First-principles data

compound  space group  theory  result
Ga4AlP5  Imm2  PET-MAD-S 1.6 (machine-learned potential)  VRH shear modulus G 48.91 GPa; Young's modulus E in the Hill approximation 121.5 GPa; ν_VRH 0.243; theoretical Vickers hardness (Hv, empirical model) 7.385 GPa; polycrystalline P-wave velocity 6.178 km/s; transverse elastic wave velocity in the polycrystal 3.602 km/s
B4SbAs3  #215  LDA  VRH shear modulus G 120.8 GPa; Young's modulus E in the Hill approximation 277.7 GPa; ν_VRH 0.150; theoretical Vickers hardness (Hv, empirical model) 18.24 GPa; polycrystalline P-wave velocity 7.187 km/s; transverse elastic wave velocity in the polycrystal 4.613 km/s
Ti2Rh3Co3  #115  PET-OMat-S (machine-learned potential)  VRH shear modulus G 97.61 GPa; Young's modulus E in the Hill approximation 249.6 GPa; elastic constant C11 260.2 GPa; elastic constant C12 153.0 GPa; elastic constant C13 146.7 GPa; elastic constant C33 277.9 GPa
Ta2AsP  Pc  r2SCAN+D3(BJ)  VRH shear modulus G 123.2 GPa; Young's modulus E in the Hill approximation 308.4 GPa; mixing energy relative to TaAs and TaP in the I41md structure 18.47 meV per atom; ν_VRH 0.252; polycrystalline P-wave velocity 5.583 km/s; transverse elastic wave velocity in the polycrystal 3.216 km/s
In2PSb  #160  SevenNet-0 (machine-learned potential)  VRH shear modulus G 11.81 GPa; Young's modulus E in the Hill approximation 32.14 GPa; elastic constant C11 54.40 GPa; elastic constant C12 29.17 GPa; elastic constant C13 29.05 GPa; elastic constant C33 62.72 GPa
MgZnCdO3  #8  MACE-MPA-0 (machine-learned potential)  VRH shear modulus G 30.07 GPa; Young's modulus E in the Hill approximation 82.29 GPa; ω_max(Γ) of the simulation cell 531.4 cm-1; mixing energy relative to MgZn2O3 and MgCd2O3 in the Cm structure 5.863 meV per atom
CoAuAl3  #156  PET-OMat-S (machine-learned potential)  VRH shear modulus G 67.32 GPa; Young's modulus E in the Hill approximation 170.8 GPa; elastic constant C11 202.3 GPa; elastic constant C12 83.04 GPa; elastic constant C13 75.90 GPa; elastic constant C33 231.9 GPa
C3Si7  #44  PET-OMAD-S (machine-learned potential)  VRH shear modulus G 85.28 GPa; Young's modulus E in the Hill approximation 212.2 GPa; ω_max(Γ) of the simulation cell 829.4 cm-1; ν_VRH 0.244; theoretical Vickers hardness (Hv, empirical model) 12.88 GPa; polycrystalline P-wave velocity 9.397 km/s
Sb2GaAl2As5  #8  PET-MAD-S 1.6 (machine-learned potential)  VRH shear modulus G 20.66 GPa; Young's modulus E in the Hill approximation 53.95 GPa; ω_max(Γ) of the simulation cell 363.4 cm-1
YFeNi2Pt2  #38  SevenNet-0 (machine-learned potential)  VRH shear modulus G 46.67 GPa; Young's modulus E in the Hill approximation 127.5 GPa; ω_max(Γ) of the simulation cell 293.4 cm-1; ν_VRH 0.366; polycrystalline P-wave velocity 4.404 km/s; transverse elastic wave velocity in the polycrystal 2.027 km/s
MgZn2SiO5  #129  rigid-ion Morse (force field)  VRH shear modulus G 74.48 GPa; Young's modulus E in the Hill approximation 192.3 GPa; elastic constant C11 273.7 GPa; elastic constant C12 70.69 GPa; elastic constant C13 123.3 GPa; elastic constant C33 198.7 GPa
Ti3Co2PtGeSi2  #38  PET-OMat-S (machine-learned potential)  VRH shear modulus G 82.15 GPa; Young's modulus E in the Hill approximation 212.5 GPa; ω_max(Γ) of the simulation cell 409.0 cm-1; mixing energy relative to Ti3Co3GeSi2 and Ti3Pt3GeSi2 in the P31m structure -10.60 meV per atom; ν_VRH 0.294; polycrystalline P-wave velocity 6.029 km/s